Computed values

We ran HSE06 on r2SCAN geometries on a Zn atom (neighbours O at 1.88, 1.96 and 1.97 Å; nearest metal Zn at 2.87 Å; 2.32 Å from the defect) at an O vacancy with one H 4.1 Å away (charge 0; as H on metal; the missing O was bonded to 1 In, 1 Ga and 1 Zn; the metals nearest to the vacant site are In at 2.2 Å, Zn at 2.3 Å, In at 2.5 Å, Zn at 2.5 Å and Zn at 3.2 Å) in amorphous InGaZnO4 (cooled at 3 K/ps) (remark: a learned potential made the glass; the structure isn't a minimum in HSE06; it may ionize in a larger cell; this form is never the stable one in HSE06) and found that its net s spin on the atom (in its PAW sphere) is 0.011 electrons, its net p spin on the atom (in its PAW sphere) is 0.007 electrons and its net d spin on the atom (in its PAW sphere) is 0.006 electrons.